Computed values

| compound | space group | theory | cell volume per atom [A^3/atom] |
|---|---|---|---|
| AuAsO4 | No. 82 | vdW-DF | 15 |
| CoCr3 | No. 71 | PBEsol | 11 |
| PtSi2 | No. 58 | GAM | 15 |
| Zr6C3O2 | No. 12 | r2SCAN | 14 |